Calculated properties

bare W(110), reaction [C2H3O2]* + Mo(PhEt)2 → [C2H3O2]Mo(PhEt)* + PhEt (Mo(PhEt)2 = bis(ethylbenzene)molybdenum) at a full inhibitor layer of acetic acid (bound by AcOH → C2H3O2* + ½ H2; 7.4 per nm²), less one molecule per cell,, 1.48 nm² cell, gas at 10 Pa | transition-state theory on rev-vdW-DF2//r²SCAN+rVV10 (remark: not checked against measurements; from a constrained structure, not a true saddle; the top may be a constrained point on the way into the layer; the true top may be higher; with estimated vibrations) | decadic logarithm of the rate coefficient in s⁻¹ for reaction out of the adsorbed state at 250 °C -19.5
amorphous SiO2 with 4.1 OH per nm², reaction O-H* + Ru(chd)(CO)3 → O-Ru(CO)3(chd·H)* (Ru(chd)(CO)3 = tricarbonyl(1,3-cyclohexadiene)ruthenium) at a full inhibitor layer of butylphosphonic acid (bound by BuPO3H2 + OH* → PC4H10O3* + H2O; 3.4 per nm²), 1.45 nm² cell, gas at 10 Pa | transition-state theory on rev-vdW-DF2//r²SCAN+rVV10 (remark: not checked against measurements; from a constrained structure, not a true saddle; one patch of a glass that a learned potential made; the slab has a lower form; with estimated vibrations) | decadic logarithm of the rate coefficient in s⁻¹ for reaction out of the adsorbed state at 250 °C -37.7
amorphous Si2N2O with 1.7 NH2, 3.4 OH and 3.4 NH per nm², reaction GeH4 → GeH3* + H* (with the H going to the surface's N or O, opening one of the surface's Si-N bonds), 1.18 nm² cell, gas at 10 Pa | transition-state theory on HSE06-D3(BJ)//r²SCAN+rVV10 (remark: r2SCAN+rVV10 missed its lab check on sticking probabilities; an unconfirmed saddle; its edge-sharing tetrahedra may be unusually reactive; one patch of a glass that a learned potential made; the slab has a lower form; with estimated vibrations) | decadic logarithm of the rate coefficient in s⁻¹ for reaction out of the adsorbed state at 250 °C -4.8
amorphous HfO2 with 6.7 OH per nm², reaction O-H* + HfCl4 → O-HfCl3* + HCl at a full inhibitor layer of ethanol (bound by EtOH + OH* → C2H5O* + H2O; 5.9 per nm²), 1.19 nm² cell, gas at 10 Pa | transition-state theory on optB88-vdW//r²SCAN+rVV10 (remark: not checked against measurements; one patch of a glass that a learned potential made; with estimated vibrations) | decadic logarithm of the rate coefficient in s⁻¹ for reaction out of the adsorbed state at 250 °C -3.0